DFT results

Within GGA-PBEsol, tetragonal Pb$_2$AlTaO$_6$ [P4/mmm, no. 123] is found to have a calculated energy band gap of 1.54 eV.
Within HSE06@PBE, rhombohedral SnSiO$_4$ [R$\bar{3}$m, no. 166] is found to have a calculated energy band gap of 4.73 eV.
Within DFT-LDA, monoclinic YGaAl$_4$N$_6$ [Cm, no. 8] (+1% equibiaxial strain in (001)) is found to have a calculated energy band gap of 2.69 eV.
monoclinic HfZrO$_4$ [C2/m, no. 12] was studied in HSE, where its calculated energy band gap equals 5.73 eV.